Calculated properties

Task: estimate the r2SCAN result for monoclinic MnNi2PdPt (space group P2_1/m).
Answer: magnitude of the Pd quadrupole coupling constant 6.99 MHz and frequency of the uppermost Pd NQR line 2.03 MHz

Task: estimate the r2SCAN result for rhombohedral H3Rb (space group R3m).
Answer: average volume per atom 18.6 Å^3/atom